First-principles data

O at the coincidence interface of Cu(111) with two sheets of 2H-MoS2 (solute coverage 1 atom per 1.04 nm², 19:12 coincidence cell, 6.6° rotation, MoS2 strained -0.2% and -0.2%) was studied in rev-vdW-DF2 (remark: the same calculation in r2SCAN missed its lab check; an idealized interface, with no sites tried inside the MoS2), where its free-surface minus interface segregation energy per solute atom (Rice-Wang, negative = embrittling), with the solute on the Cu fracture surface equals -1.01 eV.
Within r²SCAN, Mo-doped Cu(111)/bcc Ta(110) coincidence interface (solute coverage 1 atom per 0.78 nm², 14:10 coincidence cell, 10.2° rotation, Ta strained 3.1% and -2.7%) (remark: this method missed its lab check; an idealized interface, with no sites tried inside the Ta; the conductor would break within itself first) is found to have a free-surface minus interface segregation energy per solute atom (Rice-Wang, negative = embrittling), with the solute on the Cu fracture surface of 1.07 eV and a change in work of separation per unit area (solute on the Cu fracture surface) of 0.22 J/m².
Within RPBE, Zn replacing Al at the Σ5 (310) symmetric tilt boundary about [001] in the θ phase CuAl2 (1 solute atom per 0.91 nm²) (remark: not checked against measurements) is found to have a ΔW_sep per solute atom (Rice-Wang), solute at the most stable site of either fracture surface, negative for embrittlement of -0.24 eV.
Nb solute at the Σ5(310)[001] STGB in fcc Ir (1 solute atom per 0.94 nm²) was studied in GGA-PBEsol (remark: only its sign in r2SCAN was checked against measurements), where its ΔW_sep per solute atom (Rice-Wang), solute at the most stable site of either fracture surface, negative for embrittlement equals 0.05 eV.